- reaction Cu(CH3CH(CH2)CH3)* + H* → Cu* + CH3CH(CH3)CH3* on Al-terminated θ-CuAl2(001): harmonic transition-state theory on rev-vdW-DF2 (remark: this method missed its lab check on barriers; a lower minimum lies just before the saddle) log₁₀(k1/s⁻¹), forward step, per site with θ = 1 for each adsorbed reactant, T = 200 °C 5.3, log₁₀(k1/s⁻¹), forward step, per site with θ = 1 for each adsorbed reactant, T = 300 °C 6.6, log₁₀(k1/s⁻¹), forward step, per site with θ = 1 for each adsorbed reactant, T = 400 °C 7.5
- tetragonal (P42/nmc) HfO2 with La on 6.25% of the cation sites and W on 3.12% of the cation sites, stress-free, one quasi-random Hf29La2WO64 cell: r2SCAN+rVV10 (remark: the tetragonal cell is distorted, and is tetragonal only on average) ECN(O) 3.2, average bond length lav of O 2.126 Å
- a-In-Zn-O (cation ratio In:Zn = 1:2), O atom (bonded to 2 In and 2 Zn; 2.57 Å from the defect) at an O vacancy holding one H (charge +1; as H on metal; the missing O was bonded to 1 In and 2 Zn; nearest metals Zn at 1.9 Å, In at 2.0 Å, Zn at 2.0 Å, In at 3.2 Å and Zn at 3.3 Å): r²SCAN (remark: not checked against measurements; a learned potential made the glass; without the cell's charged background, about 0.2 eV higher per unit of positive charge; with the core hole its sign may differ) initial-state ΔBE(O 1s) vs. the O mean in the defect-free film 0.15 eV, initial-state O 1s core-level shift (CLS) from the same atom's binding energy in the pristine structure 0.30 eV
- the gas-phase dissociative ionization e⁻ + SiCl2(SMe) → SiCl(SMe) + Cl⁺ + 2 e⁻: r2SCAN-D4//ωB97X-D3(BJ) (remark: not checked against measurements) thermochemical threshold at 0 K 16.12 eV
- Ir (space group Fm-3m, #225), Hf substituting for Ir at the (111) coherent twin boundary: r²SCAN (remark: this method missed its lab check; the reference site may not be converged) change in fault energy per 1% of sites, estimated for a dilute random solid solution -10.4 mJ/m²
- SrTiO3/LaAlO3 superlattice (perovskite structure, (111) orientation), 3 and 1 cation planes in turn, stress-free, space group P1: r2SCAN+rVV10 (remark: not checked against measurements) mean distance between strontium and its coordinating neighbours 2.723 Å, shortest bond distance involving strontium 2.585 Å, effective co-ordination number of strontium 11.5, Δr_max(Sr) from the ideal site 0.05 Å, mean distance between lanthanum and its coordinating neighbours 2.676 Å, shortest bond distance involving lanthanum 2.541 Å
- one W atom on free-standing pristine monolayer 1T-PtS2: HSE06+rVV10 on r2SCAN+rVV10 geometries (remark: not checked against measurements; assumes that the spin changes freely) energy barrier for passing through the monolayer from the landing site 1.95 eV
- the gas-phase reaction Ge(NEt2)4 → Ge(NHEt)(NEt2)3 + C2H4: transition-state theory on PBE0-D3(BJ) (remark: not checked against measurements) log10[k∞(200 °C)/s⁻¹] -16.3, log10[k∞(300 °C)/s⁻¹] -11.1, log10[k∞(400 °C)/s⁻¹] -7.5
- Ta3N5 (space group Cmcm), Ga on Ta's site, on the 8f site with 6 N neighbours at a mean 2.09 Å: HSE zero-phonon energy for electron capture at a centre of charge +2 1.30 eV, structural relaxation energy after a defect of charge +2 captures an electron 0.80 eV, avg. phonon energy (e⁻ capture at q = +2) 104 meV, classical nonradiative multiphonon (NMP) barrier for electron capture in charge state +2 0.08 eV
- F on O's site in amorphous In-Ga-Zn oxide (In:Ga:Zn = 4:1:1), at an O site originally bonded to Zn at 2.02 Å, In at 2.16 Å, In at 2.16 Å, In at 2.39 Å, Fermi level at the conduction band minimum, against ½F2 and ½O2: HSE06 (relaxed in HSE06) (remark: a learned potential made the glass; not checked against measurements; one site in one model) formation energy of the defect in the +1 charge state -1.27 eV, formation energy of the defect in the -1 charge state 0.27 eV
- *CCHCCHCHCHCO → *CCHCHCHCCHC + *O over Rh(111): harmonic transition-state theory on optB88-vdW//rev-vdW-DF2 (remark: the same calculation in rev-vdW-DF2 missed its lab check on barriers) decadic logarithm of the forward rate coefficient in s⁻¹ at 200 °C -3.4, decadic logarithm of the forward rate coefficient in s⁻¹ at 300 °C -0.5, decadic logarithm of the forward rate coefficient in s⁻¹ at 400 °C 1.5, log10 of the reverse rate coefficient in s⁻¹ per surface site at 300 °C, for unit coverages of the reacting species -1.5
- chain-C6 adsorbed on Si-terminated CoSi2(111), chain-C6: a chain of bare carbon atoms: rev-vdW-DF2 (remark: the surface itself rearranges) minimum adsorbate–surface C–Si distance 1.85 Å, minimum adsorbate–surface C–Co distance 1.96 Å, max. C-C bond length (adsorbate) 1.49 Å